Calculated properties

Compound; Space group; Case; Functional; Share of the bulk's bonds lost in the ideal cut (bonds of up to 2.61 Å) [%]; Share of undercoordinated atoms in the ideal cut [%]
ditantalum nitride; P-3m1; freestanding NW (wire axis ∥ [0001], D = 0.46 nm), 6 atoms per repeat, as Ta4N2; DFT-r2SCAN; 50; 100